First-principles data

α-IrSn4 was studied in DFT (PBEsol) (remark: without LO-TO splitting), where its highest phonon wavenumber at q = 0 (without LO–TO splitting) equals 184 cm⁻¹.
Within PET-OMat-S (machine-learned potential), Nb5CrC3N3 (space group P3m1) (remark: without LO-TO splitting) is found to have a highest phonon wavenumber at q = 0 (without LO–TO splitting) of 678 cm⁻¹.
Within optPBE-vdW, Mg2SiTe4 (space group I-42m) (remark: without LO-TO splitting) is found to have a highest phonon wavenumber at q = 0 (without LO–TO splitting) of 343 cm⁻¹.
C3S8 (space group P-1) (at 1 GPa) was studied in r2SCAN+D3(BJ) (remark: without LO-TO splitting), where its highest phonon wavenumber at q = 0 (without LO–TO splitting) equals 1446 cm⁻¹.